ZrPt3Al2 [P63/mmc], Zn substituting for Al, 1 in 12 | r²SCAN+rVV10 | ΔE$_{sub}$ 0.87 eV
GaCd$_2$AgS$_2$Se$_2$ [#6], Ge on the Ga site, substituted fraction x = 1/4 | DFT (LDA) (remark: doubtful: it includes the strain energy of another functional's geometry) | ΔE$_{sub}$ 0.70 eV
Al$_2$Rh$_4$FeMn [#123], Zn on the Rh site, substituted fraction x = 1/16 | DFT-PBEsol | ΔE$_{sub}$ 1.29 eV
Bi2Se3O10 [C2/c], P substituting for Se (3-fold site), 1 in 6 | DFT-r2SCAN | ΔE$_{sub}$ -3.96 eV
PdTa$_3$ [#223], Au on the Pd site, substituted fraction x = 1/8 | PET-OMat-S (machine-learned potential) | ΔE$_{sub}$ 0.34 eV
In3Ga3SeTe5 [Cm], Hg substituting for Ga (site 2 of 3), 1 in 9 | PET-OMAD-S+D3(BJ) (machine-learned potential) | ΔE$_{sub}$ 0.59 eV
Zn$_2$AgZr [#123], Al on the Zn site, substituted fraction x = 1/16 | DFT-HSE06 | ΔE$_{sub}$ -0.42 eV
AlIn$_3$Pd$_4$ [#146], Cd on the In site, substituted fraction x = 1/12 | DFT-HSE06 (remark: doubtful) | ΔE$_{sub}$ 0.62 eV
Ge$_5$Si$_3$ [#115], Sb on the Ge site (site 3 of 3), substituted fraction x = 1/20 | OFR2 (remark: doubtful: it includes the strain energy of another functional's geometry) | ΔE$_{sub}$ 1.01 eV
Ba2FeNbO6 [Fm-3m], S substituting for O, 1 in 24 | r²SCAN+rVV10 (remark: not the ground state) | ΔE$_{sub}$ 3.87 eV
Al$_{12}$W [#204], Li on the Al site, substituted fraction x = 1/48 | DFT-HSE06 | ΔE$_{sub}$ 0.59 eV
BiPd$_9$Nb$_2$ [#123], W on the Nb site, substituted fraction x = 1/4 | WC (remark: doubtful: it includes the strain energy of another functional's geometry) | ΔE$_{sub}$ 1.85 eV
RhSrBaGe [#160], Ca on the Sr site, substituted fraction x = 1/7 | SG4 | ΔE$_{sub}$ -0.02 eV
AlIn$_4$N$_5$ [#119], O on the N site (site 3 of 3), substituted fraction x = 1/25 | DFT-r2SCAN | ΔE$_{sub}$ -2.41 eV
MgCaBa [#12], La on the Ca site, substituted fraction x = 1/12 | DFT-r2SCAN | ΔE$_{sub}$ 0.43 eV
Sn$_2$Ge$_9$Si [#8], Sb on the Sn site (next to 4 Ge), substituted fraction x = 1/4 | DFT (LDA) (remark: doubtful: it includes the strain energy of another functional's geometry) | ΔE$_{sub}$ 0.52 eV
Sc2TiB6 [P-31m], Lu substituting for Sc, 1 in 12 | PET-MAD-S 1.6 (machine-learned potential) | ΔE$_{sub}$ 0.62 eV
Y$_8$As$_4$P$_3$S [#166], C on the P site, substituted fraction x = 1/6 | DFT-HSE06 | ΔE$_{sub}$ 3.61 eV
GaIn$_6$N$_7$ [#148], Ti on the In site, substituted fraction x = 1/12 | DFT-HSE06 | ΔE$_{sub}$ -2.60 eV
SbTe [#164], Bi on the Sb site (site 1 of 3), substituted fraction x = 1/24 | r²SCAN+D3(BJ) | ΔE$_{sub}$ -0.32 eV
Rh$_2$NiO$_4$ [#141], As on the O site, substituted fraction x = 1/16 | DFT-PBEsol | ΔE$_{sub}$ 2.25 eV
orthorhombic SiS2 [Ibam], Ir substituting for Si, 1 in 16 | r²SCAN+rVV10 | ΔE$_{sub}$ 3.54 eV
Zr$_7$C$_3$N$_4$ [#8], B on the C site (site 2 of 3), substituted fraction x = 1/9 | DFT-PBEsol | ΔE$_{sub}$ 1.05 eV
thortveitite (Sc2Si2O7) [C2/m], Nb substituting for Si, 1 in 8 | vdW-DF (remark: doubtful: it includes the strain energy of another functional's geometry) | ΔE$_{sub}$ 1.74 eV